First-principles data

We ran r2SCAN+rVV10 on the reaction [C4H7O]* + Ru(dmbd)(CO)3 → [C4H7O]Ru(dmbd)(CO)2* + CO (Ru(dmbd)(CO)3 = tricarbonyl(2,3-dimethylbutadiene)ruthenium) at a full inhibitor layer of butanal (bound by butanal → C4H7O* + ½ H2; 3.8 per nm²), less one molecule per cell, on pristine Ru(0001) (1.57 nm² cell) (remark: not checked against measurements) and found that its reaction energy to the fully separated products, referenced to the separated reactants is -0.97 eV.

When the step in which adsorbed MoHO2I and adsorbed H react to give adsorbed MoO2I and adsorbed H2 on Mo(110) is calculated with rev-vdW-DF2 (remark: this method puts whole depositions too far uphill; a bond is so stretched that an adsorbate may be little more than its pieces), the reaction energy E_rxn, non-interacting separate adsorbates is 0.75 eV.